| Formula | Symmetry | Theory | Result |
|---|---|---|---|
| In5Pb3 | P4/mmm | r2SCAN | orbital-resolved DOS at EF for In 5s (eV⁻¹ per In atom) 0.14; orbital-resolved DOS at EF for In 5p (eV⁻¹ per In atom) 0.32; orbital-resolved DOS at EF for Pb 6s (eV⁻¹ per Pb atom) 0.066; orbital-resolved DOS at EF for Pb 6p (eV⁻¹ per Pb atom) 0.48 |
| orthorhombic Y₃MgAgAu₂Cd₂ | Amm2, No. 38 | r2SCAN | width of the hyperbolic frequency range 0.00 eV; average imaginary part of the interband relative permittivity (800–2500 nm) 33 |